crystal	symmetry	case	functional	remark	result
Ni₂RhTe₆	P3̄1m, trigonal	-	PET-OMat-S (machine-learned potential)	-	shear modulus (Hill average) 18.61 GPa; Young's modulus (Hill average) 49.44 GPa; elastic constant C11 105.8 GPa; elastic constant C12 45.57 GPa; elastic constant C13 30.00 GPa; elastic constant C33 49.25 GPa
(100)-oriented BiMnSe₃ surface	P2₁/m, monoclinic	t_film = 12.0 Å	HSE06	-	net magnetic moment 0.80 μB per atom
BaSrCo4O6	C2/m	-	r²SCAN	-	mean distance from Sr to its 8 nearest neighbours 2.688 Å; mean distance from Ba to its 8 nearest neighbours 2.783 Å
Ge₄TaZr₅	P4/m, tetragonal	indium atom occupying a germanium lattice site (InGe), sublattice concentration 1/12	HSE06	doubtful: it includes the strain energy of another functional's geometry	substitution energy 2.04 eV
AlCuMnPt	F4̄3m, cubic	-	PBEsol	-	lattice constant a 5.995 Å; density 10.50 g/cm³; mean distance to the nearest neighbour 2.596 Å; shortest distance between two atoms 2.596 Å
CuZnAs	F-43m	-	MS-B86bl	-	density of states within about 0.4 eV of the Fermi level 0.237 states/eV per atom
(112̄0)-oriented H₃LiMg surface	R3̄, rhombohedral	t_film = 5.0 Å	r²SCAN	-	ionization potential 5.17 eV
(110)-oriented BeMgSe₂ surface	I4̄2d, tetragonal	t_film = 4.0 Å	HSE06	-	mean distance to the nearest neighbour 2.228 Å; distance between the film's outermost nuclei 2.593 Å; shortest distance between two atoms 2.122 Å
InPd₃Ti₂	P3̄m1, trigonal	zinc atom occupying a palladium lattice site (ZnPd) (next to 1 In, 6 Pd and 7 Ti), sublattice concentration 1/18	PBEsol	-	density of states within about 0.4 eV of the Fermi level 0.877 states/eV per atom
Cr₂O₈SrY	I4̄m2, tetragonal	cobalt atom occupying a chromium lattice site (CoCr) (site 2 of 2), sublattice concentration 1/6	MGGAC	doubtful: the run may have ended in a false, metastable or unconverged electronic or spin state	density of states within about 0.4 eV of the Fermi level 0.262 states/eV per atom; spin polarisation near the Fermi level 73.76 %; net spin moment of the cell 1.979 μB; largest spin moment on one atom 0.989 μB
Al₂Ca₃Pt₇	C2/m, monoclinic	neutral antisite aluminum on the calcium sublattice (AlCa) (20-fold site), 36-atom supercell, elemental reference states	MACE-MPA-0 (machine-learned potential)	-	formation energy 2.19 eV
V2AlF9	P-3m1	Ti substituting for V, 1 in 6	WC	-	calculated gap between filled and empty levels 0.000 eV
La₅SbSi₂	Fmmm, orthorhombic	gallium atom occupying a silicon lattice site (GaSi), sublattice concentration 1/8	PET-OMAD-S (machine-learned potential)	-	substitution energy 0.22 eV
Cl₄Mn	C2/c, monoclinic	neutral interstitial chlorine (Clᵢ), 30-atom host supercell, Mn-rich regime	r²SCAN	doubtful: it includes the strain energy of another functional's geometry	formation energy 2.34 eV
As₂AuBaPt	P4/nmm, tetragonal	neutral antisite platinum on the arsenic sublattice (PtAs) (5-fold site), cell size N_atoms = 30	HSE12s	-	density of states within about 0.4 eV of the Fermi level 0.326 states/eV per atom
Yb5Ag3	Fmmm	Y substituting for Yb (9-fold site), 1 in 20	HSE06	-	density of states within about 0.4 eV of the Fermi level 0.536 states/eV per atom
(100)-oriented AsBa₂GaP surface	Pmmn, orthorhombic	t_film = 6.4 Å	r²SCAN	-	mean distance to the nearest neighbour 2.713 Å; distance between the film's outermost nuclei 4.712 Å; shortest distance between two atoms 2.248 Å
Ti3WIr2	-	(110) film, about 9 Å thick ({110} on the underlying cubic axes), with Co for the outermost Ir	rev-vdW-DF2	-	density of states within about 0.2 eV of the Fermi level 1.011 states/eV per atom
ordered Zr₃Ga₀.₅Al₀.₅	P6̄m2, hexagonal	neutral antisite gallium on the zirconium sublattice (GaZr) (site 1 of 2), 48-atom supercell, elemental reference states	r²SCAN	-	formation energy -0.26 eV
In15GeN12As4	Fmm2	-	r²SCAN	-	lattice constant a 14.85 Å; lattice constant b 14.88 Å; lattice constant c 10.41 Å
(110)-oriented Fe₂Pt₃V surface	P4/mmm, tetragonal	t_film = 7.6 Å	PBEsol+DMFT	-	largest lasting moment of a d shell in the paramagnet 2.873 μB; largest instantaneous moment of a d shell 3.000 μB
C₂GaPZr₄	P6̄m2, hexagonal	-	mBEEF	doubtful: it includes the strain energy of another functional's geometry	formation energy -1.00 eV per atom
Sb2SnSe5	P1	neutral Sb vacancy (site 1 of 2), 32-atom cell, from the pure elements	rVV10	-	formation energy 1.25 eV
MgPb3S4	C2/m	Sb substituting for Mg, 1 in 6	HSE06	doubtful	substitution energy 3.21 eV
Ca₂O₅W	C2, monoclinic	-	r²SCAN	-	calculated smallest direct gap 4.144 eV
(010)-oriented Cs₂F₄O₂Os surface	C2/m, monoclinic	t_film = 9.5 Å	vdW-DF-cx	doubtful: it includes the strain energy of another functional's geometry	surface energy 0.43 J/m²
ordered Mg₀.₄Cd₀.₆S₀.₄Te₀.₆	I4̄m2, tetragonal	-	HSE06	-	calculated band gap 2.07 eV
BiCuO₂	Immm, orthorhombic	phosphorus atom occupying an oxygen lattice site (PO), sublattice concentration 1/16	PBEsol+D3(BJ)	doubtful: the moment doesn't fit the electron count, so bands are partly filled on this k-mesh	net spin moment of the cell 0.760 μB; largest spin moment on one atom 0.135 μB
Al₄V₂Y	I4/mmm, tetragonal	-	SOGGA	doubtful: it includes the strain energy of another functional's geometry	formation energy -0.34 eV per atom
Ag3ZnIn8	Pm-3m	-	r²SCAN+D4	-	density of states within about 0.4 eV of the Fermi level 0.364 states/eV per atom
HfIr₂Mg	P4/mmm, tetragonal	-	r²SCAN	-	lattice constant a 3.222 Å; lattice constant c 6.199 Å; density 15.15 g/cm³; mean distance to the nearest neighbour 2.755 Å; shortest distance between two atoms 2.754 Å
CdO	Fm-3m	-	PBEsol+U	-	density of states within about 0.4 eV of the Fermi level 0.272 states/eV per atom; highest zone-centre vibration of the computed cell 380.7 cm⁻¹